NiCuZn6 in I4/mmm was studied in r2SCAN, where its absorption of a small sphere in water (400 to 700 nm) equals 14 μm²/μm³ and its absorption of a small sphere in water (700 to 1350 nm) equals 4.4 μm²/μm³.

Within r2SCAN, La2Fe3Co in R-3m is found to have an absorption of a small sphere in water (400 to 700 nm) of 12 μm²/μm³ and an absorption of a small sphere in water (700 to 1350 nm) of 4.2 μm²/μm³.

Within r2SCAN, YPdAl4Ge2 in R-3m is found to have an absorption of a small sphere in water (400 to 700 nm) of 11 μm²/μm³ and an absorption of a small sphere in water (700 to 1350 nm) of 5.5 μm²/μm³.

YScB₁₂ in P4/mmm was studied in r2SCAN, where its absorption of a small sphere in water (400 to 700 nm) equals 11 μm²/μm³ and its absorption of a small sphere in water (700 to 1350 nm) equals 21 μm²/μm³.

Ru₃Si in P4/mmm was studied in r2SCAN, where its absorption of a small sphere in water (400 to 700 nm) equals 8.3 μm²/μm³ and its absorption of a small sphere in water (700 to 1350 nm) equals 2.8 μm²/μm³.

Within r2SCAN, Zn₃In₂Ga₄ in Fmmm is found to have an absorption of a small sphere in water (400 to 700 nm) of 3.5 μm²/μm³ and an absorption of a small sphere in water (700 to 1350 nm) of 0.99 μm²/μm³.

Within r2SCAN, ThAuSi in P-6m2 is found to have an absorption of a small sphere in water (400 to 700 nm) of 15 μm²/μm³ and an absorption of a small sphere in water (700 to 1350 nm) of 5.9 μm²/μm³.

Au₅SiSb in P4/mmm was studied in r2SCAN, where its absorption of a small sphere in water (400 to 700 nm) equals 12 μm²/μm³ and its absorption of a small sphere in water (700 to 1350 nm) equals 3.8 μm²/μm³.

Within r2SCAN, ZrTaPd₄ in Cmmm is found to have an absorption of a small sphere in water (400 to 700 nm) of 7.8 μm²/μm³ and an absorption of a small sphere in water (700 to 1350 nm) of 7.4 μm²/μm³.

La₄ON₃ in Pm-3m was studied in r2SCAN, where its absorption of a small sphere in water (400 to 700 nm) equals 10 μm²/μm³ and its absorption of a small sphere in water (700 to 1350 nm) equals 23 μm²/μm³.

Ba2Sn2S5 in C2/m was studied in r2SCAN+rVV10, where its absorption of a small sphere in water (400 to 700 nm) equals 17 μm²/μm³ and its absorption of a small sphere in water (700 to 1350 nm) equals 2.0 μm²/μm³.

Within r2SCAN, Ni₃Bi₄ in C2/m is found to have an absorption of a small sphere in water (400 to 700 nm) of 14 μm²/μm³ and an absorption of a small sphere in water (700 to 1350 nm) of 3.8 μm²/μm³.

Within r2SCAN+rVV10, NiCoTe4 in P2/m is found to have an absorption of a small sphere in water (400 to 700 nm) of 18 μm²/μm³ and an absorption of a small sphere in water (700 to 1350 nm) of 4.9 μm²/μm³.

In₃BiTe in P2₁/m was studied in r2SCAN+rVV10, where its absorption of a small sphere in water (400 to 700 nm) equals 11 μm²/μm³ and its absorption of a small sphere in water (700 to 1350 nm) equals 2.4 μm²/μm³.

Within r2SCAN, ScZr₄Ni₅Sn₅ in R3m is found to have an absorption of a small sphere in water (400 to 700 nm) of 7.6 μm²/μm³ and an absorption of a small sphere in water (700 to 1350 nm) of 1.6 μm²/μm³.

Ba₂MgReN₄ in P2₁/m was studied in r2SCAN, where its absorption of a small sphere in water (400 to 700 nm) equals 3.4 μm²/μm³ and its absorption of a small sphere in water (700 to 1350 nm) equals 12 μm²/μm³.